Simulation summary

We ran DFT (r2SCAN) on interstitial H in amorphous Ga-Zn oxide (Ga:Zn = 5:1) (charge 0, with H bonded to Zn at 1.83 Å, and 2.27 Å from the nearest O) (remark: a learned potential made the glass) and found that its Bader charge of H is -0.06 e.
When H_i at the (111) ESF in SiC [#216] (charge state +1) is calculated with DFT (r2SCAN), the Bader charge of H (on the lowest site in or beside the fault) is 0.09 e, the distance from H to its nearest atom (on the lowest site in or beside the fault) is 1.109 Å, the Bader charge of H (far from the fault) is 0.05 e and the distance from H to its nearest atom (far from the fault) is 1.111 Å.